Relaxed structures from a DFT study of an O vacancy near the interface of amorphous Al2O3 on ZnO(11-20)

They can include metastable forms and reference structures, such as a clean host or a free molecule. Learned potentials proposed many of the starting structures, and made any amorphous part.

A periodic cell (Al100O277Zn128, charge +2), relaxed in HSE06:
505
Lattice="11.2082 10.4233 0 -11.2082 10.4233 0 0 0 24.4161" pbc="T T T"
Zn -3.821 13.288 0.225
O 7.44 10.719 0.362
O -7.27 7.175 0.471
O 3.945 7.181 0.522
Zn 9.442 10.232 0.529
O -1.441 1.792 0.61
Zn 3.805 5.173 0.635
Zn 7.521 7.144 0.563
O -3.679 10.054 0.575
Zn -1.681 10.221 0.592
O -1.453 12.148 0.559
Zn 7.813 13.043 0.554
O 1.877 14.995 0.645
O -3.7 15.347 0.645
Zn 3.847 15.602 0.551
O 2.041 9.837 0.742
Zn 1.995 13.027 0.735
Zn 1.962 18.313 0.706
Zn 1.862 2.633 0.805
O -3.609 4.543 0.795
O 1.851 4.629 0.796
O -1.767 7.293 0.831
Zn 1.978 7.922 0.776
Zn -3.61 7.951 0.795
O -9.232 9.791 0.791
O -7.443 12.495 0.839
O 3.983 12.512 0.781
O -1.727 17.646 0.754
Zn -1.887 5.279 0.939
Zn -7.493 10.479 0.91
Zn -1.793 15.585 0.851
Zn 3.779 10.525 0.971
O -4.464 12.606 2.127
Zn -6.392 7.828 2.236
Zn 6.737 10.567 2.247
Zn -0.787 12.902 2.232
O 4.721 15.108 2.248
Zn -0.798 2.561 2.324
O 4.709 4.639 2.301
Zn -4.564 5.222 2.281
O -4.536 7.221 2.341
O 6.662 7.163 2.333
Zn 4.844 7.823 2.281
O -6.336 9.83 2.318
O -0.801 9.787 2.326
O 10.31 9.78 2.269
Zn -10.22 10.382 2.318
Zn 1.064 10.39 2.32
Zn -4.488 10.61 2.271
O 1.136 12.384 2.31
O 6.76 12.536 2.279
O -0.778 14.907 2.322
Zn -0.774 18.24 2.35
O 1.067 1.953 2.401
O -0.791 4.557 2.388
O 1.127 7.218 2.44
Zn -0.741 7.829 2.42
O 4.897 9.811 2.357
Zn -6.355 13.095 2.392
Zn 4.928 13.156 2.407
Zn -4.601 15.581 2.357
Zn 1.066 15.641 2.379
O 1.096 17.596 2.377
Zn 1.041 5.262 2.502
O 7.602 9.802 3.849
Zn -3.549 13.025 3.85
O -7.307 7.223 3.888
O 3.918 7.221 3.927
Zn 7.632 7.811 3.903
O -3.595 9.835 3.868
Zn 9.478 10.407 3.941
O -1.686 12.381 3.902
O 3.938 12.408 3.94
Zn 7.645 13.074 3.936
O -3.583 14.997 3.926
Zn 3.873 15.666 3.94
O -1.709 1.968 3.953
Zn 2.042 2.571 4.002
O -3.619 4.622 3.95
O 2.026 4.558 4.023
Zn -1.748 5.199 4.015
Zn 3.87 5.241 3.978
O -1.723 7.184 3.998
Zn -3.597 7.838 3.954
Zn 2.056 7.855 4.042
O -9.207 9.803 3.955
O 2.05 9.827 3.972
Zn -7.323 10.395 3.954
Zn -1.707 10.399 3.963
Zn 3.932 10.421 4.003
O -7.287 12.387 3.955
Zn 2.053 12.998 3.961
O 2.022 14.981 3.951
Zn -1.707 15.591 3.961
O -1.711 17.572 3.952
Zn 2.021 18.251 3.977
Zn -6.384 7.798 5.55
Zn -4.494 10.397 5.542
Zn 6.723 10.393 5.528
O -4.471 12.383 5.491
O 6.716 12.375 5.539
Zn -0.753 12.981 5.54
O 1.108 1.948 5.616
Zn -0.761 2.568 5.577
O -0.773 4.552 5.6
O 4.842 4.577 5.559
Zn -4.529 5.217 5.566
Zn 1.091 5.183 5.643
O -4.508 7.197 5.585
O 1.115 7.169 5.636
O 6.725 7.178 5.558
Zn -0.764 7.788 5.609
Zn 4.859 7.799 5.577
O -6.369 9.776 5.555
O -0.759 9.77 5.583
O 4.846 9.78 5.619
O 10.416 9.759 5.561
Zn -10.125 10.388 5.59
Zn 1.116 10.394 5.614
O 1.126 12.375 5.584
Zn -6.341 13.012 5.569
Zn 4.849 13.009 5.592
O -0.759 14.962 5.564
O 4.81 14.997 5.552
Zn -4.489 15.621 5.553
Zn 1.107 15.593 5.596
O 1.109 17.576 5.597
Zn -0.769 18.195 5.569
O -3.57 4.536 7.15
Zn -3.531 12.967 7.13
O -3.544 14.95 7.142
O -1.677 1.917 7.204
Zn 2.062 2.562 7.229
O 2.052 4.546 7.235
Zn -1.698 5.153 7.236
Zn 3.916 5.18 7.192
O -7.293 7.141 7.183
O -1.689 7.138 7.224
O 3.938 7.167 7.216
Zn -3.559 7.779 7.211
Zn 7.662 7.76 7.191
O -9.176 9.747 7.198
O 7.644 9.741 7.153
O -3.546 9.756 7.156
O 2.056 9.756 7.235
Zn -7.304 10.383 7.176
Zn -1.669 10.359 7.242
Zn 9.518 10.356 7.224
O -1.657 12.341 7.179
O -7.274 12.366 7.176
O 3.935 12.356 7.215
Zn 2.059 12.97 7.218
Zn 7.663 12.977 7.151
O 2.038 14.951 7.215
Zn -1.669 15.562 7.212
Zn 3.902 15.583 7.205
O -1.679 17.547 7.197
Zn 2.041 18.187 7.223
Zn 2.059 7.775 7.256
Zn 3.933 10.372 7.273
Zn -4.513 5.154 8.748
Zn -0.72 2.51 8.818
O -0.745 4.495 8.836
O 4.858 4.544 8.803
O -4.487 7.131 8.849
O 6.74 7.13 8.839
Zn -0.728 7.743 8.825
Zn -6.359 7.761 8.807
Zn 4.875 7.774 8.843
O -6.355 9.734 8.776
Zn -4.476 10.342 8.799
Zn 6.736 10.338 8.792
Zn -10.108 10.364 8.824
O -4.447 12.327 8.764
O 6.748 12.318 8.773
Zn -0.714 12.924 8.804
Zn 4.882 12.945 8.839
Zn -6.311 12.979 8.78
O -0.734 14.905 8.828
O 4.831 14.934 8.837
Zn -4.475 15.571 8.752
Zn -0.734 18.155 8.807
O 1.158 1.924 8.868
Zn 1.12 5.129 8.87
O 1.15 7.122 8.896
O -0.725 9.722 8.873
O 10.444 9.713 8.859
O 4.849 9.755 8.934
Zn 1.149 10.35 8.885
O 1.171 12.336 8.874
Zn 1.131 15.538 8.864
O 1.137 17.524 8.863
O -3.552 4.493 10.309
Zn 7.743 12.941 10.325
O -3.532 14.901 10.322
Zn 3.934 5.164 10.414
O -7.253 7.096 10.445
O -1.658 7.065 10.423
O -9.185 9.698 10.412
O -3.519 9.673 10.383
O 7.678 9.664 10.382
Zn -7.323 10.359 10.374
O -1.608 12.243 10.436
O -7.217 12.342 10.391
Zn -3.475 12.919 10.356
O -1.653 17.473 10.413
O -1.617 1.822 10.45
Zn 2.125 2.528 10.49
O 2.069 4.531 10.484
Zn -1.674 5.072 10.481
O 3.997 7.162 10.507
Zn -3.525 7.709 10.461
Zn 2.109 7.742 10.486
Zn 7.688 7.689 10.466
O 2.085 9.713 10.498
O 4.009 12.315 10.494
Zn 2.137 12.934 10.481
O 2.055 14.926 10.505
Zn -1.657 15.476 10.477
Zn 3.922 15.543 10.468
Zn 2.088 18.159 10.456
Zn -1.642 10.248 10.56
Zn 9.565 10.248 10.562
Zn 3.956 10.33 10.626
O -6.312 9.714 11.937
Zn -0.576 2.369 12.028
Zn -4.431 5.094 11.967
Zn 6.818 10.265 12.033
O -4.399 12.234 12.02
O 6.801 12.282 11.981
Zn -0.572 12.779 12.007
O -6.295 14.925 12.037
Zn -4.386 15.508 12.001
O 1.294 1.764 12.143
O -0.674 4.352 12.061
Zn -0.747 7.606 12.07
Zn -6.368 7.733 12.097
Zn -10.049 10.213 12.149
Zn -4.419 10.196 12.085
Zn -6.31 12.885 12.061
O -0.673 14.755 12.08
Zn -0.76 18.019 12.063
Zn 1.164 5.078 12.193
O -4.495 7.06 12.244
O 1.219 7.144 12.239
O 6.752 7.072 12.234
Zn 4.895 7.773 12.178
O -0.703 9.58 12.242
Zn 1.184 10.22 12.213
O 1.331 12.209 12.167
Zn 4.89 12.878 12.159
O 4.884 14.918 12.167
Zn 1.153 15.514 12.202
O 1.197 17.555 12.216
O -0.751 19.993 12.263
O 4.954 9.781 12.403
O -3.171 4.189 13.075
O -3.178 14.529 13.11
O -1.961 6.532 13.229
O -3.172 9.237 13.243
O -8.582 9.384 13.222
O -1.982 16.929 13.232
O 7.946 9.309 13.269
O 2.629 9.39 13.343
Al 7.757 12.946 13.335
O 2.458 4.163 13.384
O 3.737 6.754 13.45
O -1.872 11.931 13.406
O -7.493 12.014 13.356
O 9.254 11.983 13.428
Al -3.419 12.844 13.391
O 3.702 17.204 13.445
Al 4.016 4.994 13.517
Al -7.092 10.304 13.519
O 3.74 12.056 13.544
O 2.442 14.625 13.462
Al -1.528 4.834 13.625
Al -3.378 7.523 13.6
Al 7.854 7.574 13.618
Al 2.256 7.709 13.607
Al -1.548 15.223 13.641
Al 2.212 18.165 13.594
Al 2.158 12.851 13.729
Al 3.992 15.464 13.651
Al 2.164 2.376 13.756
Al -1.636 9.92 13.934
Al 9.487 9.921 13.972
Al 3.984 10.363 13.974
O 0.526 2.855 14.333
O 0.2 5.535 14.341
O 0.58 13.272 14.404
O 0.158 15.972 14.361
O -5.695 9.983 14.457
O -0.088 10.655 14.632
O 6.635 12.612 14.636
O -0.222 0.244 14.668
O -4.384 12.399 14.776
O -6.254 14.645 14.767
Al -0.871 1.958 14.853
O -1.343 8.326 14.901
Al -0.823 12.34 14.859
O -1.54 18.728 14.929
O 4.884 14.733 15
O 1.18 18.544 15.036
O -1.716 3.739 15.073
Al -0.143 7.042 15.146
O 1.299 8.066 15.101
O -1.681 14.087 15.07
Al -0.262 17.502 15.129
Al 1.269 4.322 15.267
O -3.753 7.152 15.338
O 7.273 7.28 15.267
O 5.328 10.172 15.348
Al 1.249 14.797 15.275
Al -4.414 10.679 15.355
O -2.638 10.435 15.519
Al 6.854 11.106 15.523
O 8.47 10.515 15.576
O 2.486 2.927 15.694
Al 1.015 9.802 15.701
Al -10.262 9.854 15.707
O -8.801 10.745 15.678
O 2.55 10.696 15.681
O 2.692 5.448 15.76
O 2.536 13.386 15.817
O 2.673 16.01 15.756
Al -5.046 13.603 15.88
Al 6.025 13.608 16.035
Al 3.805 4.044 16.143
O -4.262 15.217 16.233
O -6.265 7.71 16.311
Al -2.321 7.722 16.289
Al 3.67 14.665 16.349
Al -5.045 6.401 16.439
Al 6.138 6.398 16.414
O 4.698 7.688 16.438
Al -2.494 18.013 16.404
O -4.307 4.664 16.481
O -1.129 1.879 16.627
O -1.04 12.229 16.634
O -1.013 16.997 16.645
O -0.968 6.598 16.654
O -6.55 12.981 16.717
Al -1.21 3.638 16.756
Al -8.04 11.891 16.794
Al -1.196 13.993 16.762
O 0.38 4.398 16.853
Al 3.081 11.968 16.882
O 0.385 14.789 16.877
Al 3.382 6.531 17.044
Al 5.009 9.356 16.963
O -4.876 10.436 17.035
O 6.687 12.076 17.005
Al 3.412 17.233 17.003
Al -1.73 10.576 17.098
Al 9.479 10.629 17.103
O 4.703 5.265 17.217
O -0.033 9.74 17.238
O 4.55 13.338 17.235
O -0.058 20.254 17.239
O -4.005 13.075 17.355
O 4.595 15.893 17.466
O -2.514 8.81 17.629
O 8.86 8.874 17.633
Al -6.195 9.146 17.59
O 7.311 6.846 17.73
O 1.745 6.938 17.731
O 1.7 17.319 17.734
O -7.294 10.499 17.825
O 3.979 10.488 17.82
Al -3.781 14.782 17.857
Al 0.215 5.963 17.971
O -4.014 6.676 17.99
Al 0.171 16.368 17.971
Al -3.706 4.921 18.092
O -2.037 14.799 18.106
O -2.076 4.328 18.154
O 6.36 9.553 18.233
Al -4.222 11.598 18.232
O -7.341 7.948 18.403
O 2.133 11.99 18.441
O -8.993 12.137 18.41
Al 6.945 11.272 18.519
O -2.551 11.126 18.633
Al 7.584 8.288 18.706
O 8.681 11.174 18.684
O 2.745 14.604 18.761
Al 4.542 14.677 18.847
O 2.828 4.376 18.926
O 4.054 6.907 18.857
Al -3.611 8.21 18.874
Al 0.074 9.037 18.881
Al -0.11 19.489 18.85
Al 1.392 3.171 19.096
Al 4.506 5.077 19.079
O -0.492 7.352 19.116
O -5.072 9.175 19.141
Al 1.291 13.502 19.068
O 6.375 14.486 19.116
O -0.542 17.768 19.109
Al -8.384 10.637 19.173
Al 2.923 10.591 19.233
O -4.946 14.792 19.199
Al 2.357 18.145 19.156
O 0.336 4.77 19.321
Al 2.48 7.488 19.261
O 1.865 9.161 19.296
O -9.579 9.308 19.322
O -0.269 2.397 19.408
O -0.359 12.834 19.393
O 0.356 15.192 19.376
Al -1.205 3.937 19.741
Al -1.273 14.403 19.713
O -4.953 11.943 19.895
O 6.273 11.991 20.023
Al -1.555 11.705 20.066
Al 9.752 11.706 20.12
O -0.73 9.98 20.151
O 10.391 9.96 20.217
O -2.614 13.245 20.281
O -2.501 2.778 20.358
O 8.029 7.833 20.367
Al -4.303 13.64 20.441
O -3.048 7.755 20.472
Al -5.513 10.311 20.455
Al 7.053 13.607 20.522
O 2.223 17.073 20.455
O 1.971 6.598 20.586
Al -1.394 6.98 20.621
O -7.309 10.356 20.642
O 4.271 15.044 20.622
Al 2.398 15.238 20.584
Al -1.491 17.451 20.595
Al 2.427 4.829 20.795
O 3.838 10.525 20.803
O 1.83 13.456 20.801
O -1.805 15.71 20.827
O 1.802 3.117 20.883
O 4.238 4.832 20.868
O -1.74 5.249 20.869
Al 5.518 10.963 21.227
O -4.302 4.461 21.738
O -0.208 18.059 21.732
O -0.225 7.657 21.795
O 6.555 9.637 21.773
O -4.576 9.676 21.816
O -4.338 14.832 21.791
Al -0.421 9.925 21.95
O -1.178 11.605 21.947
O -1.034 1.199 21.999
Al 7.058 7.854 22.041
O -9.832 10.624 22.035
O 1.254 10.607 22.044
Al 5.279 15.521 21.986
Al -0.32 20.366 21.972
O -5.78 6.856 22.078
Al -4.124 7.791 22.091
Al 1.488 12.431 22.138
Al 1.6 17.492 22.105
Al 1.638 2.009 22.193
Al 5.311 5.109 22.189
O 5.464 6.881 22.237
Al 1.544 7.092 22.231
Al -8.088 10.131 22.315
O 1.868 15.672 22.281
Al -2.589 15.391 22.432
Al -2.556 4.941 22.492
O 1.932 5.287 22.499
O -8.298 8.287 22.495
Al 2.956 10.133 22.48
O 2.876 8.295 22.56
O -7.926 12.029 22.712
O -2.787 17.253 22.685
O -2.759 6.782 22.771
O 5.741 11.885 22.757
O 3.022 12.026 22.903
O -2.467 3.293 23.127
O -2.509 13.784 23.195
Al -1.182 12.711 23.345
Al -1.081 2.319 23.368
Al -6.653 7.933 23.359
Al 4.553 7.955 23.431
O -1.125 9.229 23.43
O 0.535 13.352 23.354
O 4.601 14.617 23.383
O -1.064 19.649 23.43
O 0.678 2.846 23.482
Al -1.035 7.372 23.547
O -6.71 9.821 23.54
Al 4.453 12.862 23.509
O -0.93 15.757 23.461
Al -0.951 17.779 23.502
O -0.918 5.306 23.572
O 4.486 9.809 23.578
Al 6.331 10.148 23.55
Al -4.864 10.173 23.583
O -5.108 12.011 23.625
O -6.533 14.592 23.564
Al 0.821 15.366 23.631
Al -6.677 12.814 23.672
Al 0.83 5.042 23.802
O -4.841 8.25 23.762
O 0.879 17.355 23.845
O 6.471 8.338 23.861
O 0.816 6.992 23.95
